First-principles data

[PBEsol] rhombohedral CuPdPt2Sc4 [#166], neutral Pd vacancy (V_Pd), 32-atom cell, from the pure elements: E_form = 1.87 eV
[r2SCAN] (001) monoclinic Ga3AuHf3 surface [#12], 12.5 Å film: nearest-neighbor distance averaged over all atoms = 2.607 Å, separation of the film's two opposite outermost atomic planes = 11.02 Å, smallest interatomic separation = 2.441 Å
[PBEsol] rhombohedral Cd4MgTe5 [#160]: formation energy = -0.47 eV atom⁻¹
[r2SCAN] (100) tetragonal Zr4N3 surface [#139], 9.1 Å film: work function φ = 2.69 eV
[r²SCAN+D3(BJ)-ATM+SOC] BaZn3Ga [I4mm], (100) surface, 6.7 Å film: work function φ = 3.19 eV
[vdW-DF2] MnCo2 [Cmcm], (001) surface, 9.7 Å film: DOS within ~0.2 eV of EF = 1.460 states/eV per atom, spin polarization near EF = 0.37 %, max. atomic spin moment ms = 1.397 μB
[MACE-MPA-0 (machine-learned potential)] orthorhombic NiPdCo3 [#63]: K0 = 186 GPa
[PBEsol] (10-11) rhombohedral Ag2CaLi2P2 surface [#166], 7.3 Å film: specific surface energy = 1.04 J/m²
[r²SCAN+D3(BJ)] hexagonal CuKS [#194], neutral Cu interstitial (Cu_i), 24-atom cell: total spin moment ms of the cell = 1 μB, max. atomic spin moment ms = 0.154 μB
[HSE06] monoclinic LuNaSeS [#10]: crystal density = 5.476 g/cm³, nearest-neighbor distance averaged over all atoms = 2.787 Å, avg. distance from Se to its 6 NNs = 2.864 Å, avg. distance from S to its 6 NNs = 2.870 Å
[PET-MAD-S 1.6 (machine-learned potential)] Ca3MgCuSe5 [Imm2]: highest phonon frequency at q = 0 for the cell used in the calculation = 249.4 cm-1
[rVV10] 4Hc-tantalum diselenide, Ti-on-Ta substitution (Ti_Ta) (site 1 of 2), 1 in 16: substitutional energy = -0.62 eV
[PBEsol] FeCo3Ni8 [P-31m], (10-10) surface, 3.7 Å film: DOS within ~0.2 eV of EF = 1.517 states/eV per atom, spin polarization near EF = -78.45 %, max. atomic spin moment ms = 2.765 μB
[PBEsol] orthorhombic ferric arsenate [#31], Ge-on-Fe substitution (Ge_Fe), 1 in 4 (remark: not the ground state): length of lattice vector a = 5.773 Å, lattice parameter b = 4.890 Å, cell length c = 4.695 Å, ⟨dNN⟩ (dopant site, 6-fold coordination) = 1.936 Å, lattice volume change on a per-atom basis = -1.321 %
[PBEsol] tetragonal Ni2PdCo [#119]: formation energy = 0.05 eV atom⁻¹
[SevenNet-0 (machine-learned potential)] Mg3Sn5O8 [Cmm2], sheet, 1 layer (remark: doubtful: it includes the strain energy of another functional's geometry): formation energy = -1.65 eV atom⁻¹